{"compound": "Co2La2Si", "space_group": "No. 166", "method": "HSE06 hybrid DFT", "density of states N(E) averaged over approximately E_F ± 0.4 eV [states/eV per atom]": 0.770}
{"compound": "Nb2Ta6Ti", "space_group": "No. 164", "system": "Hf_{Nb} center, 1-in-8 replacement", "method": "r2SCAN meta-GGA", "density of states N(E) averaged over approximately E_F ± 0.4 eV [states/eV per atom]": 1.331}
{"compound": "Nb2RuCo3", "space_group": "P63/mmc", "method": "r²SCAN+rVV10", "density of states N(E) averaged over approximately E_F ± 0.4 eV [states/eV per atom]": 1.143, "near-E_F spin polarization [%]": -14.30, "maximum site-projected spin moment [μ_B]": 1.593}
{"compound": "Zr2TiRuN4", "space_group": "P21/m", "system": "neutral N vacancy (next to 3 Ti and 3 Zr), 32-atom cell", "method": "r2SCAN meta-GGA", "density of states N(E) averaged over approximately E_F ± 0.4 eV [states/eV per atom]": 0.301}
{"compound": "AlCo6Ta", "space_group": "No. 187", "method": "DFT (PBEsol)", "density of states N(E) averaged over approximately E_F ± 0.4 eV [states/eV per atom]": 1.271, "near-E_F spin polarization [%]": -41.61, "maximum site-projected spin moment [μ_B]": 1.028}
{"compound": "In5RuLa", "space_group": "No. 123", "system": "V_{In}^0 center (12-fold site), 28-atom host supercell", "method": "HISS", "density of states N(E) averaged over approximately E_F ± 0.4 eV [states/eV per atom]": 0.433}
{"compound": "A15 Mo3Pt", "space_group": "Pm-3n", "system": "Ga substituting for Mo, 1 in 24", "method": "SCAN+rVV10", "density of states N(E) averaged over approximately E_F ± 0.4 eV [states/eV per atom]": 0.929}
{"compound": "rhombohedral NiLaO3", "method": "DFT (PBEsol)", "density of states N(E) averaged over approximately E_F ± 0.4 eV [states/eV per atom]": 0.423}
{"compound": "Co2Y7Te2", "space_group": "No. 44", "method": "DFT-LDA", "density of states N(E) averaged over approximately E_F ± 0.4 eV [states/eV per atom]": 0.937}
{"compound": "Cu8AgSe6", "space_group": "No. 148", "system": "I_{Se} center, 1-in-12 replacement", "method": "DFT-LDA", "density of states N(E) averaged over approximately E_F ± 0.4 eV [states/eV per atom]": 0.505}
{"compound": "Al2Cr", "space_group": "No. 63", "system": "V_{Al}^0 center (next to 10 Al and 4 Cr), 48-atom host supercell", "method": "DFT (PBEsol)", "density of states N(E) averaged over approximately E_F ± 0.4 eV [states/eV per atom]": 0.530, "near-E_F spin polarization [%]": 1.08, "net spin magnetization integrated over the cell [μ_B]": 0.279, "maximum site-projected spin moment [μ_B]": 2.047}
{"compound": "Zr8C5N3", "space_group": "No. 166", "system": "B_{N} center, 1-in-6 replacement", "method": "r2SCAN meta-GGA", "density of states N(E) averaged over approximately E_F ± 0.4 eV [states/eV per atom]": 0.189}
{"compound": "Co3Si", "space_group": "No. 194", "system": "Pb_{Co} center, 1-in-18 replacement", "method": "DFT-LDA", "density of states N(E) averaged over approximately E_F ± 0.4 eV [states/eV per atom]": 1.351}
{"compound": "CrW4Ta3", "space_group": "No. 123", "system": "Mo_{W} center (14-fold site), 1-in-16 replacement", "method": "optB86b-vdW", "density of states N(E) averaged over approximately E_F ± 0.4 eV [states/eV per atom]": 0.573}
{"compound": "AlYC", "space_group": "No. 63", "method": "r2SCAN meta-GGA", "density of states N(E) averaged over approximately E_F ± 0.4 eV [states/eV per atom]": 0.133}
{"compound": "Cu3SbS4", "space_group": "No. 31", "system": "W_{Sb} center, 1-in-4 replacement", "method": "DFT (PBEsol)", "density of states N(E) averaged over approximately E_F ± 0.4 eV [states/eV per atom]": 0.296}